Computed values

AgFeF4 (Cmcm) by r²SCAN+U => single-crystal elastic constant C44 7.3 GPa, single-crystal elastic constant C55 20.0 GPa, single-crystal elastic constant C66 18.4 GPa